DFT results

Ga₄PAsSb₂ (Pmm2, No. 25), uniaxial strain ∥ [010]: +0.75%; HSE; lattice parameter a 4.140 Å; cell length b 8.346 Å; c-axis length 5.840 Å; crystal density 5.170 g/cm3; average nearest-neighbor distance 2.490 Å; minimum distance from As to its nearest neighbors 2.493 Å
Cl (chlorine) (P2₁/c, No. 14); r2SCAN+D3(BJ); lattice parameter a 3.883 Å; cell length b 3.983 Å; crystal density 2.156 g/cm3; average nearest-neighbor distance 2.014 Å; conventional-cell β 117.0 deg; minimum distance from Cl to its nearest neighbors 2.014 Å; vs experiment: Cl2 (solid, Cmce): density = 2030 kg/m³ (solid at low temperature)